Computed values

Task: estimate the PET-MAD-S 1.6 (machine-learned potential) result for P substituting for S (site 1 of 4) in TaMo3S8 (space group P-6m2) (1 in 24) (remark: doubtful: it includes the strain energy of another functional's geometry).
Answer: energy of substitution 2.03 eV

Q: What does PBE+D3(BJ) give for a nanosheet of Sb2SeTe2 (space group R3m) (2 ML) (remark: doubtful)?
A: The electron affinity χ is 4.08 eV.

Task: estimate the AM05 result for Ge_Al (next to 6 Al and 6 V) in TiV3Al2C2 (space group P3m1) (substitution level 1/8).
Answer: density of states within about 0.4 eV of the Fermi energy 0.532 states/eV per atom

Task: estimate the PBE result for the (11-20) surface of Al2CTe (space group R3m) (9.2 Å film).
Answer: electron affinity χ 3.95 eV

Task: estimate the PBE result for the ε-FeSi-type NiSi (001) surface (8.9-Å-thick slab) (remark: doubtful: the average over energy may be far from the value at the Fermi level itself, and can even change the other way).
Answer: density of states within about 0.2 eV of the Fermi energy 0.329 states/eV per atom

Task: estimate the PBEsol result for B_C (site 2 of 2) in Zr4C3N (space group R-3m) (substitution level 1/12).
Answer: density of states within about 0.4 eV of the Fermi energy 0.181 states/eV per atom

Q: What does PBEsol give for Va_Ti⁰ in ordered TiSi0.5Ge0.5 (space group P2/m) (cell size N_atoms = 24)?
A: The density of states within about 0.4 eV of the Fermi energy is 0.697 states/eV per atom.

Task: estimate the WC result for the InGaAlP3 (11-20) surface (space group P3m1) (6.0-Å-thick slab) (remark: doubtful: it includes the strain energy of another functional's geometry).
Answer: surface energy σ 0.85 J/m^2